Simulation summary

* Cu2KNaSeTe in P-3m1: PET-MAD-S 1.6 (machine-learned potential) volume 24.1 Å³ per atom
* TiNbSb in P4/nmm: r²SCAN+SOC volume 18.7 Å³ per atom
* Hg3STe2 in C2, 48% unlike-species pairs, C2 ordering: r2SCAN meta-GGA volume 31.4 Å³ per atom
* C2Hf7N2Si in Pmm2: MACE-MPA-0 (machine-learned potential) volume 15.4 Å³ per atom